LAK on r2SCAN geometries run on amorphous In-Ga mixed oxide with a molar In-to-Ga ratio of 1:2, O atom (neighbours Ga at 1.80 Å (which has 4 O), In at 2.07 Å (4 O), Ga at 2.21 Å (4 O); 2.54 Å from the defect) at an O vacancy holding two H (charge 0; as two H on metals; the missing O was bonded to 2 In and 1 Ga; nearest metals Ga at 1.9 Å, Ga at 2.7 Å, In at 2.9 Å, Ga at 3.2 Å and In at 3.3 Å) (remark: such values missed their lab check; a learned potential made the glass) finished: nuclear quadrupole coupling constant C_Q of ¹⁷O = -4.15 MHz, electric field gradient asymmetry parameter = 0.79
HSE06 on r2SCAN geometries run on amorphous In-Ga mixed oxide with a molar In-to-Ga ratio of 1:5, O atom (bonded to 1 In and 2 Ga; 3.37 Å from the defect) at interstitial H (charge +1; as a hydroxyl; nearest metals Ga at 2.4 Å, Ga at 2.5 Å, Ga at 2.6 Å, In at 2.8 Å and Ga at 2.8 Å) (remark: such values missed their lab check; a learned potential made the glass) finished: nuclear quadrupole coupling constant C_Q of ¹⁷O = -5.00 MHz
HSE06 on r2SCAN geometries run on low-density a-InGaZnO4 model with ρ = 5.24 g·cm⁻³, O atom (bonded to 2 In and 2 Zn; 3.36 Å from the defect) at an O vacancy with one H 2.5 Å away (charge -1; as H on metal; the missing O was bonded to 2 In and 2 Zn; the metals nearest to the vacant site are In at 1.7 Å, Zn at 1.8 Å, In at 2.1 Å, Zn at 2.3 Å and Ga at 3.4 Å) (remark: such values missed their lab check; a learned potential made the glass; it may ionize in a larger cell; metals trap two of the electrons, and in HSE06 such forms are almost never as stable as charge +1) finished: nuclear quadrupole coupling constant C_Q of ¹⁷O = 2.17 MHz
HSE06 on r2SCAN geometries run on amorphous In-Ga mixed oxide with a molar In-to-Ga ratio of 2:1, O atom (bonded to 4 In; to 3 In without the defect; 3.92 Å from the defect) at an O vacancy (charge +2; the missing O was bonded to 3 In and 1 Ga; nearest metals Ga at 1.8 Å, In at 2.1 Å, In at 2.1 Å, In at 2.6 Å and Ga at 3.8 Å) (remark: such values missed their lab check; a learned potential made the glass; includes a lasting rearrangement of the glass) finished: nuclear quadrupole coupling constant C_Q of ¹⁷O = 3.18 MHz
DFT (r2SCAN) run on amorphous phase of In-Ga-Zn-O with 2:3:1 cation stoichiometry, O atom (bonded to 2 In and 1 Ga; 3.22 Å from the defect) at an O vacancy holding one H (charge -1; as H on metal; the missing O was bonded to 1 In, 1 Ga and 2 Zn; nearest metals Zn at 1.8 Å, Zn at 1.9 Å, Ga at 2.1 Å, In at 2.4 Å and In at 3.4 Å) (remark: such values missed their lab check; a learned potential made the glass; metals trap two of the electrons, and in HSE06 such forms are almost never as stable as charge +1) finished: nuclear quadrupole coupling constant C_Q of ¹⁷O = 5.63 MHz, electric field gradient asymmetry parameter = 0.62
HSE06 on r2SCAN geometries run on amorphous phase of In-Ga-Zn-O with 10:1:1 cation stoichiometry, O atom (bonded to 3 In and 1 Zn; 3.10 Å from the defect) at an O vacancy with one H 2.7 Å away (charge -1; as H on metal; the missing O was bonded to 3 In; the metals nearest to the vacant site are Ga at 1.6 Å, In at 2.1 Å, In at 2.1 Å, In at 2.2 Å and In at 3.9 Å) (remark: such values missed their lab check; a learned potential made the glass; it may ionize in a larger cell; metals trap two of the electrons, and in HSE06 such forms are almost never as stable as charge +1) finished: nuclear quadrupole coupling constant C_Q of ¹⁷O = 2.52 MHz
LAK on r2SCAN geometries run on amorphous phase of In-Ga-Zn-O with 3:2:1 cation stoichiometry, O atom (bonded to 2 In and 2 Zn at 1.90 to 2.42 Å), pristine, quenched model 7 (remark: such values missed their lab check; a learned potential made the glass; the sign means little, as η is near 1) finished: nuclear quadrupole coupling constant C_Q of ¹⁷O = 2.22 MHz
DFT (r2SCAN) run on amorphous In-Zn mixed oxide with a molar In-to-Zn ratio of 1:3, O atom (bonded to 2 In and 2 Zn; 3.88 Å from the defect) at interstitial H (charge +1; as a hydroxyl; nearest metals Zn at 2.2 Å, Zn at 2.3 Å, Zn at 2.5 Å, Zn at 2.7 Å and Zn at 2.7 Å) (remark: such values missed their lab check; a learned potential made the glass) finished: nuclear quadrupole coupling constant C_Q of ¹⁷O = -3.18 MHz, electric field gradient asymmetry parameter = 0.56